DFT results

With r2SCAN, we obtain for one impact of a neutral 25 eV Xe atom on clean (100) surface of TiN (incident along the normal, aimed at a point 0.1 Å from the highest Ti atom, on a line that passes 0.10 Å from Ti 0.2 Å below the top and 0.10 Å from N 2.2 Å below the top, slab at 0 K, at the moment of the greatest force on the projectile) (remark: not checked against measurements; one trajectory, not a mean) a potential energy relative to the slab at rest and the projectile at infinity of 9.99 eV. With r2SCAN+rVV10 on r2SCAN geometries, we obtain for one impact of a neutral 5 eV F atom on clean Cu(111) surface (incident along the normal, on a line that passes 0.71 Å from Cu at the top and 1.90 Å from Cu at the top, slab at 0 K, at the moment of the greatest force on the projectile) (remark: not checked against measurements; one trajectory, not a mean) a potential energy relative to the slab at rest and the projectile at infinity of 1.53 eV.